crystal; space group; case; theory; remark; γ_surf [J/m2]
ordered Sn0.5Ge0.5O2(100); P-421m, no. 113; thickness t = 4.6 Å; rigid-ion Morse (force field); -; 1.99
TiSi; Cmmm; (100) surface, 7.2 Å film; DFT (LDA); doubtful: it includes the strain energy of another functional's geometry; 1.90
KHgAs; P63/mmc; (11-20) surface, 6.8 Å film; PET-MAD-S 1.6 (machine-learned potential); -; 0.38
rutile germanium dioxide(100); -; thickness t = 13.3 Å; PET-OMat-S (machine-learned potential); -; 0.83